Computed values

PET-OMat-S (machine-learned potential) gives ordered PdSe₀.₇₅S₁.₂₅ (P3m1) (remark: doubtful: it includes the strain energy of another functional's geometry) a mixing energy relative to PdSe₂ and PdS₂ in the P3̄m1 structure of 6.847 meV atom⁻¹.